Computed values

With transition-state theory on HSE06-D3(BJ)//r2SCAN+rVV10, we obtain for bis(2,4-dimethylpentadienyl)ruthenium adsorbed on hydroxylated monoclinic ZrO2(-111), with 4.5 bridging OH per nm² (1.33 nm² cell) (remark: not checked against measurements) an Arrhenius activation energy for molecular desorption (250 °C) of 1.20 eV, a log10 of the rate coefficient for molecular desorption in s⁻¹ at 150 °C of 3.2, a log10 of the rate coefficient for molecular desorption in s⁻¹ at 250 °C of 6.0, a log10 of the rate coefficient for molecular desorption in s⁻¹ at 350 °C of 7.9 and a log10 of the rate coefficient for molecular desorption in s⁻¹ at 450 °C of 9.2.